Relaxed structures from a DFT study of the Al vacancy at the As core of the 30° Shockley partial in AlAs (F-43m)

They can include metastable forms and reference structures, such as a clean host or a free molecule. Learned potentials proposed many of the starting structures, and made any amorphous part.

The defect in the dipole's cell (Al287As288, charge -3), relaxed in r2SCAN:
575
Lattice="21.4726 -19.6914 0.9582 20.3661 19.6914 -0.876 0 0 16.0645" pbc="T T T"
As 12.514 9.429 -0.388
Al 14.848 10.23 -0.259
Al 28.771 10.255 -0.307
As 17.206 6.131 -0.213
As 24.181 6.132 -0.177
Al 19.523 6.943 -0.178
Al 26.492 6.952 -0.23
As 19.512 9.406 -0.19
As 26.467 9.407 -0.231
Al 21.831 10.224 -0.182
As 14.88 12.697 -0.232
Al 17.213 13.51 -0.154
Al 24.158 13.508 -0.17
Al 24.242 3.674 -0.122
As 21.841 12.683 -0.144
As 17.282 15.971 -0.063
As 24.191 15.963 -0.094
Al 15.117 0.349 0.015
Al 22.046 0.396 0.027
Al 19.619 16.806 -0.038
As 17.576 -3.686 0.207
Al 26.902 -2.86 0.22
Al 13.012 -2.775 0.297
As 31.692 -3.592 0.367
As 12.893 -0.364 0.35
Al 10.751 -6.25 0.485
Al 31.672 -6.079 0.469
As 10.796 -3.857 0.513
As 8.411 -7.002 0.604
Al 6.136 -2.881 0.728
Al 34.049 -2.817 0.826
As 6.191 -0.421 0.868
Al 3.957 0.436 0.966
As 41.286 -0.422 1.067
Al 38.988 0.41 1.131
As 34.214 -0.373 1.227
As 4.248 2.885 1.205
Al 6.633 3.652 1.28
As 6.667 6.132 1.37
Al 34.545 3.753 1.478
As 34.585 6.201 1.515
Al 9.017 6.933 1.543
As 11.375 2.665 1.563
As 32.236 3.023 1.635
Al 11.347 10.266 1.6
Al 13.606 3.612 1.729
As 13.694 6.111 1.687
Al 29.951 7.016 1.659
As 29.938 9.457 1.681
As 9.902 -0.458 1.847
Al 27.715 3.685 1.827
As 20.697 6.127 1.837
As 27.659 6.145 1.77
Al 16.007 6.936 1.778
Al 23.011 6.945 1.83
As 16.019 9.408 1.759
As 22.991 9.404 1.822
Al 18.343 10.223 1.816
Al 25.306 10.226 1.784
As 25.308 12.679 1.819
As 30.079 -0.425 1.917
As 18.434 2.852 1.881
As 25.413 2.859 1.89
Al 20.744 3.666 1.897
As 18.368 12.687 1.855
Al 20.692 13.509 1.874
Al 23.078 16.805 1.94
As 23.247 -0.422 2.035
Al 25.549 0.402 2.001
As 20.751 15.97 1.962
As 16.261 -0.412 2.096
Al 18.55 0.394 2.053
As 18.763 -16.817 2.209
Al 21.083 -15.99 2.17
As 21.148 -13.528 2.247
As 21.072 -3.691 2.18
Al 16.396 -2.856 2.216
Al 23.385 -2.876 2.181
Al 16.528 -12.686 2.31
Al 23.477 -12.712 2.254
As 16.531 -10.234 2.336
As 23.495 -10.248 2.282
Al 18.843 -9.416 2.288
Al 25.825 -9.435 2.323
As 18.818 -6.962 2.271
As 25.812 -6.971 2.294
Al 21.132 -6.146 2.25
As 14.108 -3.684 2.329
As 28.096 -3.685 2.268
Al 30.42 -2.827 2.304
Al 32.213 0.671 2.302
Al 14.171 -6.121 2.36
Al 28.14 -6.145 2.362
Al 9.582 -2.839 2.407
As 30.494 -10.269 2.461
Al 11.893 -9.432 2.471
As 11.88 -6.996 2.508
As 32.84 -6.94 2.508
Al 7.253 -6.176 2.622
Al 35.185 -6.158 2.724
As 7.289 -3.74 2.68
Al 7.679 0.316 2.722
As 35.243 -3.695 2.814
Al 37.6 -2.886 2.911
As 2.856 -0.423 2.978
Al 0.57 0.416 3.035
As 37.822 -0.43 3.116
Al 35.521 0.375 3.217
As 7.833 2.785 3.263
As 35.666 2.858 3.446
Al 10.236 3.544 3.471
Al 33.431 7.003 3.544
As 10.179 6.061 3.575
As 12.511 9.413 3.63
Al 31.14 3.827 3.676
As 31.1 6.259 3.664
Al 12.5 6.922 3.664
Al 28.777 10.255 3.703
As 14.883 2.821 3.777
As 28.884 2.862 3.823
As 17.192 6.112 3.798
As 24.184 6.134 3.835
Al 19.512 6.932 3.837
Al 26.494 6.96 3.782
As 19.509 9.399 3.825
As 26.469 9.414 3.782
Al 14.842 10.227 3.754
Al 21.829 10.222 3.833
As 14.87 12.699 3.787
Al 24.17 13.513 3.841
As 21.935 2.855 3.912
Al 17.202 3.638 3.858
Al 24.239 3.675 3.89
As 21.849 12.685 3.871
Al 17.204 13.508 3.865
As 24.23 15.974 3.92
As 19.778 -0.421 4.047
As 26.683 -0.419 4.042
Al 14.9 0.346 4.046
Al 22.07 0.398 4.03
Al 28.986 0.384 3.961
As 17.264 15.971 3.962
Al 19.599 16.802 3.98
As 12.59 -0.449 4.069
As 22.229 -16.812 4.172
Al 17.604 -15.994 4.232
Al 24.57 -15.992 4.177
As 17.595 -3.695 4.215
As 24.571 -3.697 4.21
Al 19.893 -2.874 4.179
Al 26.891 -2.867 4.243
As 17.67 -13.529 4.302
As 24.636 -13.526 4.264
Al 19.988 -12.706 4.263
Al 26.979 -12.721 4.322
As 20.002 -10.245 4.292
As 27 -10.247 4.343
Al 22.324 -9.428 4.286
As 15.348 -6.972 4.346
As 22.305 -6.968 4.266
Al 24.629 -6.155 4.288
Al 17.652 -6.143 4.282
As 13.068 -10.251 4.446
Al 15.373 -9.417 4.356
Al 29.336 -9.423 4.445
As 29.345 -6.942 4.394
As 31.707 -3.584 4.379
Al 12.954 -2.804 4.354
Al 10.687 -6.115 4.495
Al 31.676 -6.076 4.483
As 10.644 -3.655 4.501
As 8.396 -6.994 4.615
Al 6.197 -2.889 4.722
Al 34.087 -2.849 4.828
As 6.455 -0.428 4.807
Al 4.131 0.406 4.944
Al 32.282 0.669 4.891
As 41.22 -0.424 5.096
Al 38.926 0.412 5.167
As 4.279 2.869 5.212
Al 6.648 3.654 5.245
As 34.422 -0.44 5.261
As 6.671 6.13 5.372
Al 34.568 3.757 5.479
As 34.593 6.204 5.533
Al 9.018 6.924 5.539
Al 11.347 10.262 5.612
As 11.385 2.749 5.66
As 32.278 3 5.655
As 13.683 6.103 5.707
Al 29.946 7.021 5.689
As 29.934 9.46 5.701
Al 13.709 3.617 5.765
Al 27.706 3.688 5.815
As 27.654 6.148 5.783
Al 16.01 6.926 5.789
Al 23.012 6.942 5.843
As 16.014 9.398 5.771
As 22.988 9.4 5.837
Al 18.341 10.216 5.829
Al 25.304 10.217 5.801
As 25.298 12.669 5.84
As 18.437 2.852 5.883
As 25.404 2.86 5.902
Al 20.749 3.665 5.906
As 20.697 6.126 5.85
As 18.368 12.681 5.867
Al 20.692 13.507 5.885
Al 23.078 16.81 5.939
As 16.286 -0.422 6.016
As 30.273 -0.36 5.959
Al 18.577 0.394 6.025
Al 25.517 0.403 6.03
As 20.753 15.969 5.967
As 23.224 -0.425 6.06
As 18.748 -16.816 6.226
Al 21.072 -15.988 6.187
As 21.071 -3.693 6.201
Al 16.419 -2.868 6.213
Al 23.382 -2.878 6.199
Al 11.738 0.318 6.206
As 21.143 -13.526 6.263
Al 16.534 -12.684 6.326
Al 23.471 -12.705 6.268
As 23.494 -10.241 6.297
Al 18.845 -9.418 6.306
Al 25.826 -9.428 6.339
As 18.818 -6.964 6.292
As 25.82 -6.962 6.309
Al 21.132 -6.148 6.269
As 14.141 -3.736 6.309
As 28.121 -3.664 6.28
Al 30.449 -2.792 6.316
As 16.532 -10.232 6.357
As 11.88 -7.008 6.449
Al 14.186 -6.17 6.365
Al 28.15 -6.13 6.377
As 30.496 -10.278 6.474
Al 11.893 -9.444 6.454
As 32.837 -6.944 6.525
Al 7.243 -6.207 6.645
Al 9.56 -3.006 6.629
Al 35.18 -6.159 6.75
As 7.243 -3.769 6.731
As 35.229 -3.695 6.856
Al 37.583 -2.879 6.938
As 2.88 -0.414 6.918
Al 0.586 0.417 7.003
Al 7.397 0.415 6.952
As 37.771 -0.419 7.175
As 9.579 -0.604 7.262
Al 35.471 0.435 7.305
As 7.788 2.847 7.296
As 35.664 2.894 7.475
Al 10.191 3.578 7.595
As 10.173 6.074 7.592
Al 33.425 7.009 7.559
As 12.51 9.413 7.645
Al 31.118 3.763 7.667
As 31.11 6.212 7.67
Al 12.505 6.926 7.689
Al 28.77 10.244 7.723
As 14.951 2.846 7.82
As 28.85 2.887 7.829
As 17.207 6.133 7.815
Al 26.492 6.949 7.801
As 19.51 9.405 7.842
As 26.464 9.404 7.8
Al 14.846 10.221 7.77
Al 21.83 10.222 7.85
As 14.877 12.69 7.8
Al 29.023 0.437 7.911
As 21.933 2.854 7.929
Al 17.262 3.67 7.878
Al 24.242 3.673 7.908
As 24.18 6.131 7.853
Al 19.527 6.943 7.852
As 21.838 12.681 7.888
Al 17.211 13.506 7.877
Al 24.155 13.502 7.859
As 24.18 15.959 7.938
As 26.722 -0.408 8.028
As 17.28 15.968 7.969
Al 19.616 16.804 7.993
As 19.746 -0.418 8.067
Al 15.231 0.396 8.056
Al 22.05 0.396 8.053
As 22.235 -16.812 8.178
Al 24.575 -15.992 8.178
As 17.587 -3.691 8.234
As 24.581 -3.69 8.223
Al 19.89 -2.872 8.197
As 12.99 -0.464 8.193
Al 17.61 -15.988 8.255
As 17.672 -13.526 8.321
As 24.635 -13.528 8.271
Al 19.989 -12.705 8.281
Al 26.979 -12.728 8.33
As 20.006 -10.245 8.308
Al 22.326 -9.426 8.302
As 22.311 -6.967 8.281
Al 17.647 -6.145 8.3
Al 24.633 -6.149 8.302
Al 13.029 -2.92 8.331
Al 26.902 -2.858 8.251
As 26.999 -10.254 8.356
Al 15.366 -9.423 8.378
As 15.34 -6.975 8.376
As 29.341 -6.948 8.41
As 31.692 -3.594 8.4
As 13.048 -10.231 8.464
Al 29.334 -9.431 8.457
Al 10.753 -6.296 8.506
Al 31.671 -6.082 8.5
As 10.784 -3.892 8.518
As 8.405 -7.011 8.633
Al 6.121 -2.897 8.749
Al 34.048 -2.819 8.858
As 6.165 -0.427 8.888
Al 3.929 0.438 8.991
As 41.284 -0.423 9.099
Al 38.986 0.409 9.163
As 4.245 2.885 9.237
As 34.213 -0.374 9.259
Al 6.619 3.673 9.3
As 6.658 6.142 9.399
Al 34.545 3.752 9.51
As 34.585 6.2 9.548
Al 9.011 6.922 9.571
Al 11.347 10.261 9.631
As 11.434 2.813 9.689
As 32.236 3.022 9.668
As 13.7 6.13 9.728
Al 29.952 7.014 9.692
As 29.939 9.456 9.714
As 9.607 -0.614 9.798
Al 13.758 3.659 9.801
As 27.66 6.146 9.803
Al 16.028 6.942 9.812
As 16.019 9.41 9.792
Al 18.346 10.223 9.849
Al 25.308 10.223 9.817
As 30.078 -0.424 9.949
As 18.449 2.858 9.913
As 25.413 2.861 9.921
Al 20.761 3.671 9.928
Al 27.716 3.685 9.858
As 20.701 6.131 9.869
Al 23.016 6.947 9.862
As 22.992 9.405 9.854
As 18.367 12.687 9.887
As 25.305 12.677 9.851
Al 20.692 13.509 9.907
Al 25.552 0.404 10.031
As 20.748 15.97 9.994
Al 23.073 16.806 9.974
As 16.305 -0.417 10.13
As 23.25 -0.421 10.063
Al 11.802 0.399 10.12
Al 18.598 0.402 10.082
As 18.762 -16.818 10.241
Al 21.081 -15.989 10.201
As 21.078 -3.692 10.212
Al 16.434 -2.871 10.247
Al 23.391 -2.875 10.212
As 21.146 -13.528 10.279
Al 16.529 -12.69 10.344
Al 23.473 -12.711 10.284
As 23.492 -10.247 10.313
Al 18.846 -9.421 10.32
As 18.823 -6.967 10.303
As 25.811 -6.969 10.325
Al 21.137 -6.148 10.282
As 28.095 -3.682 10.299
Al 30.419 -2.827 10.335
Al 32.212 0.67 10.335
As 16.533 -10.239 10.372
Al 25.821 -9.433 10.352
Al 14.184 -6.156 10.397
Al 28.138 -6.141 10.391
As 14.139 -3.705 10.366
As 30.495 -10.28 10.49
Al 11.896 -9.441 10.505
As 11.882 -7 10.542
As 32.84 -6.945 10.539
Al 9.584 -3.008 10.451
Al 7.25 -6.196 10.655
As 7.264 -3.75 10.712
Al 35.185 -6.161 10.756
As 35.242 -3.697 10.846
Al 7.517 0.409 10.782
Al 37.599 -2.887 10.943
As 2.851 -0.421 11.012
As 37.821 -0.43 11.149
Al 0.563 0.417 11.067
Al 35.52 0.375 11.249
As 7.828 2.826 11.3
As 35.666 2.857 11.478
As 10.179 6.073 11.61
Al 33.431 7.004 11.578
Al 10.216 3.573 11.659
Al 31.14 3.828 11.709
As 31.1 6.26 11.698
Al 12.509 6.93 11.719
As 12.511 9.416 11.663
Al 28.782 10.258 11.738
As 17.205 6.128 11.837
Al 26.498 6.963 11.815
As 26.473 9.419 11.815
Al 14.845 10.229 11.79
As 14.87 12.699 11.819
As 14.934 2.852 11.855
As 21.941 2.858 11.947
As 28.883 2.863 11.856
Al 17.258 3.662 11.907
Al 24.245 3.678 11.923
As 24.188 6.137 11.868
Al 19.526 6.943 11.872
As 19.514 9.406 11.858
Al 21.835 10.227 11.867
As 21.852 12.689 11.903
Al 17.204 13.509 11.898
Al 24.173 13.516 11.878
Al 28.986 0.385 11.994
As 17.264 15.971 11.994
As 24.231 15.978 11.952
Al 19.599 16.803 12.014
As 19.796 -0.42 12.083
As 26.683 -0.418 12.075
Al 15.07 0.395 12.112
Al 22.086 0.401 12.062
As 22.227 -16.811 12.203
Al 24.565 -15.988 12.212
As 24.572 -3.696 12.244
Al 19.906 -2.874 12.213
Al 17.604 -15.995 12.265
As 17.671 -13.531 12.337
As 24.63 -13.524 12.295
Al 19.988 -12.707 12.296
As 20.003 -10.246 12.326
Al 22.324 -9.428 12.319
As 22.306 -6.968 12.3
Al 24.63 -6.154 12.321
Al 17.659 -6.149 12.314
As 17.607 -3.699 12.251
Al 26.892 -2.866 12.276
As 12.738 -0.408 12.265
Al 26.97 -12.713 12.357
As 26.997 -10.241 12.372
Al 15.376 -9.422 12.391
As 15.354 -6.976 12.388
As 29.343 -6.936 12.42
As 31.707 -3.582 12.41
Al 12.964 -2.858 12.365
As 13.069 -10.249 12.483
Al 29.332 -9.415 12.468
Al 10.699 -6.123 12.538
Al 31.676 -6.074 12.513
As 10.65 -3.645 12.562
As 8.402 -6.986 12.65
Al 6.197 -2.887 12.773
Al 34.087 -2.848 12.86
As 6.45 -0.424 12.868
Al 32.282 0.669 12.924
Al 4.118 0.411 12.983
As 41.22 -0.423 13.13
Al 38.926 0.412 13.2
As 4.273 2.873 13.244
As 34.422 -0.44 13.293
Al 6.635 3.666 13.319
As 6.666 6.143 13.4
Al 34.568 3.758 13.511
As 34.593 6.204 13.566
Al 9.006 6.958 13.573
Al 11.347 10.271 13.647
As 32.278 3.001 13.687
Al 29.947 7.026 13.722
As 29.936 9.465 13.735
As 11.384 2.782 13.751
Al 13.717 3.632 13.845
Al 27.707 3.69 13.849
As 13.688 6.115 13.751
As 27.656 6.15 13.816
Al 16.015 6.934 13.833
As 16.017 9.405 13.806
Al 25.308 10.222 13.835
As 18.452 2.859 13.933
As 25.406 2.861 13.937
Al 20.761 3.671 13.945
As 20.703 6.131 13.886
Al 23.017 6.946 13.877
As 22.992 9.404 13.871
Al 18.344 10.221 13.864
As 18.37 12.685 13.899
As 25.303 12.674 13.874
Al 20.695 13.51 13.919
As 30.273 -0.359 13.991
As 20.756 15.971 13.999
Al 23.083 16.812 13.977
As 16.325 -0.422 14.083
As 23.225 -0.423 14.098
Al 18.604 0.401 14.065
Al 25.519 0.404 14.065
Al 21.071 -15.987 14.221
As 21.072 -3.692 14.238
Al 16.418 -2.87 14.242
Al 23.384 -2.877 14.234
As 18.748 -16.816 14.259
As 21.143 -13.525 14.297
Al 23.471 -12.704 14.305
As 23.495 -10.241 14.33
Al 18.846 -9.417 14.341
As 18.819 -6.963 14.328
As 25.821 -6.961 14.342
Al 21.133 -6.148 14.303
As 28.121 -3.663 14.313
Al 30.45 -2.791 14.348
Al 16.534 -12.683 14.36
As 16.533 -10.231 14.394
Al 25.827 -9.427 14.373
Al 14.183 -6.145 14.395
Al 28.15 -6.13 14.409
As 14.13 -3.705 14.352
Al 11.717 0.374 14.435
As 30.492 -10.253 14.494
Al 11.894 -9.434 14.49
As 11.882 -6.996 14.494
As 32.838 -6.936 14.555
Al 7.249 -6.196 14.686
Al 9.563 -2.956 14.716
Al 35.182 -6.156 14.783
As 7.254 -3.76 14.768
As 35.23 -3.692 14.888
Al 37.584 -2.878 14.971
As 2.885 -0.413 14.96
Al 0.591 0.417 15.037
Al 7.433 0.439 15.016
As 37.772 -0.418 15.208
Al 35.471 0.436 15.337
As 7.81 2.875 15.328
As 9.579 -0.585 15.355
As 35.665 2.894 15.507
As 10.16 6.14 15.6
Al 33.425 7.013 15.591
Al 10.223 3.658 15.726
Al 31.119 3.765 15.699
As 31.11 6.214 15.703
Al 12.5 6.944 15.736
Al 29.022 0.437 15.945
As 14.94 2.832 15.865
As 28.85 2.887 15.862
Al 17.236 3.664 15.917
As 21.934 2.854 15.967
As 19.743 -0.416 16.114
As 26.722 -0.409 16.063
As 22.234 -16.812 16.21
Al 24.575 -15.992 16.219
Al 19.879 -2.87 16.23
Al 17.611 -15.987 16.289
As 24.638 -13.527 16.304
Al 19.99 -12.704 16.315
As 20.007 -10.244 16.343
Al 22.328 -9.426 16.337
As 22.311 -6.966 16.316
Al 17.64 -6.136 16.332
Al 24.634 -6.15 16.336
As 24.581 -3.69 16.258
As 17.673 -13.525 16.354
Al 26.983 -12.73 16.374
As 27 -10.254 16.39
Al 15.362 -9.41 16.408
As 15.332 -6.961 16.407
As 29.341 -6.945 16.442
As 13.048 -10.227 16.497
Al 29.334 -9.426 16.492
